W2SSeTe2 [P3m1, No. 156], neutral Se vacancy, 24-atom cell | rev-vdW-DF2 | theoretical gap between filled and empty levels: 0.000 eV
AlB2N3 [P63mc, No. 186], Si substitutional on Al, 25% Si | r²SCAN0 | theoretical gap between filled and empty levels: 2.143 eV | net spin moment of the cell: 1 μB | largest spin moment on one atom: 0.151 μB
RaIn2P2 [P63/mmc], Pb substituting for In, 1 in 12 | r2SCAN meta-GGA | theoretical gap between filled and empty levels: 0.000 eV
NaPdPS4 [Fmmm, No. 69], neutral P-on-S antisite defect, 28-atom cell | DFT (PBEsol) | theoretical gap between filled and empty levels: 0.132 eV
delafossite AgInO2 [R-3m], Te substituting for Ag, 14.3% Te | r²SCAN-L | theoretical gap between filled and empty levels: 0.000 eV
Pd5SnSe2, neutral Se-on-Sn antisite defect in a sheet, 32-atom cell | HSE06 hybrid DFT | theoretical gap between filled and empty levels: 0.000 eV
FeGa3 [P42/mnm, No. 136], Pt substitutional on Ga (3-fold site), 4.17% Pt | HSE06 hybrid DFT (remark: doubtful: the moment doesn't fit the electron count, so bands are partly filled on this k-mesh) | theoretical gap between filled and empty levels: 0.000 eV | net spin moment of the cell: 3.97 μB | largest spin moment on one atom: 1.911 μB
YTlGeBr6 [P312, No. 149], neutral Br vacancy, 27-atom cell | HISS | theoretical gap between filled and empty levels: 2.014 eV | net spin moment of the cell: 1 μB | largest spin moment on one atom: 0.410 μB
ZnSnSb2 [I-42d, No. 122], Re substitutional on Zn, 1 in 8 | r²SCAN+rVV10 | theoretical gap between filled and empty levels: 0.000 eV
InAl7As8 [Pmm2, No. 25], neutral As-on-Al antisite defect (site 3 of 5), 32-atom cell | DFT-LDA | theoretical gap between filled and empty levels: 0.091 eV
MgSn4Te5 [C2/m, No. 12], neutral Te vacancy (site 1 of 3), 30-atom cell | vdW-DF | theoretical gap between filled and empty levels: 0.103 eV
Bi2S3 [P-1, No. 2], neutral S vacancy (5-fold site), 30-atom cell | DFT (PBEsol) | theoretical gap between filled and empty levels: 0.037 eV
Ga4Al2AsSb5 [P1, No. 1], neutral Sb-on-Al antisite defect (site 2 of 2), 36-atom cell | PBEsol+D3(BJ) | theoretical gap between filled and empty levels: 0.000 eV
HgPo [P3121, No. 152], Ga substitutional on Hg, 1 in 12 | optPBE-vdW | theoretical gap between filled and empty levels: 0.000 eV
Ta7NbC4 [P3m1, No. 156], B substitutional on C (site 4 of 4), 25% B | r²SCAN+SOC | theoretical gap between filled and empty levels: 0.000 eV
Hf6Ti6TeS11Se12 [P31m, No. 157] | r²SCAN+D3(BJ) | theoretical gap between filled and empty levels: 0.112 eV